compound, space group, method, superconducting Tc for a Coulomb pseudopotential of 0.10 [K], superconducting Tc for a Coulomb pseudopotential of 0.16 [K]
hP12-WB2, P63/mmc, DFT-r2SCAN, 0.65, 0.00
orthorhombic Mo2NiB2, -, DFT-r2SCAN, 0.00, 0.00